Simulation summary

Formula	Symmetry	Theory	Remark	Theoretical band gap with SOC [eV]
tetragonal Al2Ir2Mg	P4/mbm	r2SCAN	-	0.00
monoclinic ordered Ta0.5Nb0.5	P2_1/m	r2SCAN	-	0.00
Ag2Au4Zn5	P2/m	r2SCAN	-	0.00
orthorhombic AuPtYCa	Amm2	r2SCAN	-	0.00
monoclinic Y6Te5Se	C2/m	r2SCAN+rVV10	-	0.00
orthorhombic SnNi2Tb6	Immm	r2SCAN	4f levels left out	0.00
monoclinic IrNi2Ca2	C2/c	r2SCAN	-	0.00
LiPb2SbSe4	Imma	r2SCAN+rVV10	-	0.23
cubic Cs2NaCmCl6	Fm-3m	r2SCAN+rVV10	-	3.60
cubic HgLiN	F-43m	HSE06	-	0.13
tetragonal SnAl4Au3Ca2	P-4m2	r2SCAN	-	0.00
orthorhombic W2Ce2N5H	Amm2	r2SCAN	-	0.00
orthorhombic Pt5SrAs2	Immm	r2SCAN	-	0.00
tetragonal Ga2AgPt9	P4/mmm	r2SCAN	-	0.00
Pd2PtSn	P4/mmm	HSE06	-	0.00
YbIr2Si2	I4/mmm	r2SCAN	-	0.00
Cu2MnAlTe4	I-42m	r2SCAN+rVV10	-	0.00
tetragonal Th2LiSi2	P4/mbm	r2SCAN	-	0.00
cubic SnPdTe	P2_13	HSE06	-	0.00
Sn4TeSe3	Pm	HSE06	-	0.00
URuSb2	P4/nmm	r2SCAN	-	0.00
monoclinic NbTi2HfC4	P2/m	r2SCAN	-	0.00
orthorhombic BiGe2Te4	Cmcm	r2SCAN+rVV10	-	0.00
tetragonal Au4Ag4Mn	I4/mmm	r2SCAN	-	0.00